Calculated properties

compound  space group  system  method  result
LiBaGaSb2  I-4m2  -  r2SCAN  volume 28 Å³ per atom
Ca₂CdRh₃  R3̄m  cell parameters taken from Ca₂Rh₃Zn  r²SCAN+D3(BJ)  density of states within about 0.2 eV of the Fermi level 0.582 states/eV per atom
Al₃As₂Sb  P3m1  at a pressure of 4 GPa  HSE06  calculated band gap 1.1 eV
ordered SrMg₀.₅Zn₀.₅  P4/mmm  shear strain of +3.38% between the [100] and [001] directions  r2SCAN  density of states within about 0.2 eV of the Fermi level 0.753 states/eV per atom; mean Fermi velocity 4.479 10⁵ m/s; energy relative to the unstrained cell 2.754 meV/atom; shear stress 0.774 GPa